Simulation summary

## AsRuO3 (space group R3m), -1.6% biaxial strain in the (0001) plane
DFT (PBE) results
density of states within about 0.2 eV of the Fermi level: 0.628 states/eV per atom

## ordered Ge0.25Si0.75 (space group P3m1), -1.2% biaxial strain in the (0001) plane
GW (G₀W₀@PBE) results
calculated band gap: 0.87 eV

## CuAu-ordered InGaSb2 (space group P-4m2), +2% biaxial strain in the (001) plane
RPBE results
lowest optical phonon at the zone centre (negative if imaginary): 47.05 cm⁻¹

## wurtzite indium(III) nitride, +2% biaxial strain in the (0001) plane
DFT-LDA results
remark: doubtful: it includes the strain energy of another functional's geometry
energy relative to the unstrained cell: 12.22 meV/atom

## AuAlF4 (space group Cmmm), on the lattice of AgAlF4
PBE+D4 results
mean electron effective mass: 0.68 electron masses

## CaTiO3 (space group Pm-3m), on the lattice of PbTiO3
B3LYP results
calculated smallest direct gap: 4.102 eV
observed: unstrained CaTiO3 (orthorhombic perovskite, Pnma): smallest direct gap 3.5 eV (Gamma-Gamma, approximate)

## ordered Zn0.5Hg0.5I2 (space group P-4m2)
PBE+D3(BJ) results
mean electron effective mass: 0.23 electron masses

## Li2VBiO6 (space group R3)
PET-OMAD-S+D3(BJ) (machine-learned potential) results
remark: without LO-TO splitting
highest zone-center phonon frequency: 751 cm⁻¹

## ordered AlAs0.5Sb0.5 (space group P-4m2)
RPBE+D3 results
hole mass (harmonic mean over directions): 0.195 m_e
shear modulus (Hill average): 34.16 GPa
Young's modulus (Hill average): 86.24 GPa
elastic constant C11: 113.0 GPa
elastic constant C12: 23.22 GPa

## TiSiO4 (space group F-43m), +3.6% shear strain between [110] and [001]
r2SCAN meta-GGA results
remark: doubtful
hole mass (harmonic mean over directions): 1.633 m_e

## NbWMo2 (space group P2/m)
DFT (PBE) results
volume: 16.4 Å³ per atom

## GaSBr, 2D form
DFT (PBEsol) results
ionization potential: 6.28 eV

## Co2NiAs (space group I-4)
DFT (PBE) results
formation energy: -0.07 eV per atom

## Ag4AsCl (space group R-3m)
PET-MAD-S 1.6 (machine-learned potential) results
shear modulus (Hill average): 6.94 GPa
Young's modulus (Hill average): 19.74 GPa
elastic constant C11: 88.80 GPa
elastic constant C12: 43.00 GPa
elastic constant C13: 31.46 GPa
elastic constant C33: 38.11 GPa

## TaCo (space group P-6m2)
r²SCAN+rVV10 results
density of states within about 0.2 eV of the Fermi level: 0.927 states/eV per atom
mean Fermi velocity: 3.198 10⁵ m/s
spin polarisation near the Fermi level: -25.91 %
largest spin moment on one atom: 1.291 μB

## AgAlSSe (space group R3m)
MACE-MPA-0 (machine-learned potential) results
bulk modulus: 46 GPa

## Cr4AlPbC2 (space group P-6m2)
PET-OMat-S (machine-learned potential) results
remark: without LO-TO splitting
highest zone-center phonon frequency: 621 cm⁻¹

## cubic perovskite lead titanium oxide
r2SCAN meta-GGA results
bulk modulus: 192 GPa
observed: PbTiO3 (tetragonal perovskite, P4mm): bulk modulus 82.4 GPa (powder, 298 K, Birch-Murnaghan fit, K0' fixed at 4, diamond-anvil X-ray diffraction)

## LuPdIn (space group P-62m), -1% biaxial strain in the (0001) plane
DFT (PBEsol) results
remark: doubtful
energy relative to the unstrained cell: 1.955 meV/atom

## rock salt zirconium monocarbide
DFT-LDA results
density: 6.828 g/cm³
mean distance to the nearest neighbour: 2.324 Å
lattice constant a: 4.648 Å
mean distance from the Zr site to its 6 nearest neighbours: 2.324 Å
observed: density 6.73 g/cm³ (cubic, 293 K), a = 4.693 Å (fcc)

## ferrite (iron)
DFT (PBE) results
bulk modulus: 193 GPa
observed: bulk modulus 160 GPa (approximate)

## Pb3CdSe4 (space group C2/m), +1.5% biaxial strain in the (100) plane
GFN1-xTB (tight binding) results
volume: 25.9 Å³ per atom

## TaVTe2 (space group R-3m)
DFT (PBEsol) results
volume: 19.2 Å³ per atom

## manganese gallium nitride (space group Pm-3m), spins ferromagnetic
DFT (PBEsol) results
net magnetic moment: 0.59 μB per atom

## Ba2NbZrO6 (space group P4/mmm), -3% biaxial strain in the (100) plane
DFT (PBEsol) results
density of states at the Fermi level: 0.191 states/eV per atom
mean in-plane stress, positive in tension: -13.10 GPa

## InScAsI (space group P-6m2), at 2 GPa
vdW-DF-C09 results
density of states within about 0.2 eV of the Fermi level: 0.510 states/eV per atom

## VCrB7C (space group Pm), +0.75% biaxial strain in the (001) plane
AM05 results
density of states within about 0.2 eV of the Fermi level: 0.121 states/eV per atom
energy relative to the unstrained cell: 1.614 meV/atom
mean in-plane stress, positive in tension: 4.860 GPa

## Ga2B3N3P2 (space group Cm)
r2SCAN meta-GGA results
density: 4.435 g/cm³
mean distance to the nearest neighbour: 1.725 Å
lattice constant a: 9.870 Å
lattice constant b: 3.102 Å
lattice constant c: 7.556 Å
β of the conventional cell: 116.8 °

## La3Ni2Ga9 (space group Immm)
DFT (PBE) results
net magnetic moment: 0.00 μB per atom

## ε-iron monosilicide, -3% uniaxial strain along [001]
r2SCAN meta-GGA results
volume: 10.5 Å³ per atom

## ordered SnS0.25Se0.25Te0.5 (space group P2/m), -3% biaxial strain in the (001) plane
rev-vdW-DF2 results
energy relative to the unstrained cell: 10.87 meV/atom
mean in-plane stress, positive in tension: -2.035 GPa

## ordered SnGe2Ta0.5Nb1.5Sb (space group I4mm)
r²SCAN+rVV10 results
density of states within about 0.4 eV of the Fermi level: 0.314 states/eV per atom